Simulation summary

Within r2SCAN, Ar diffusing interstitially in TaN (tantalum nitride) [P-62m] (on the way Ar takes a site of N and pushes that atom out, at the highest saddle for diffusion along [001], Ar next to 4 Ta and 2 N, host Ta/N displaced off the lattice sites) is found to have a q_Bader(Ar) of -0.29 e and a Bader atomic volume of argon of 13.8 Å3.